First-principles data

SiMe3(NEt2) adsorbed on bare Ru(0001), undissociated, 0.99 molecules/nm²
functional: r2SCAN+rVV10
shortest N-Ru bond length between adsorbate and surface: 2.51 Å
largest adsorption-induced change in Si-N bond length: 0.087 Å
largest adsorption-induced change in C-N bond length: 0.030 Å
largest adsorption-induced change in C-H bond length: 0.022 Å